Simulation summary

Compound & Method & Shortest Si-Si bond length at the adsorbate/surface interface [angstrom] & Closest I(ads)–Mo(surf) contact [angstrom] & d(Br–Si) in the adsorbate [angstrom] & Largest Si-I bond length inside the adsorbate [angstrom] \\
\hline
SiBrI$_3$ surface species on a Mo$_5$Si$_3$(110) slab with silicon termination & rev-vdW-DF2 & 2.59 & 2.81 & 2.31 & 2.80 \\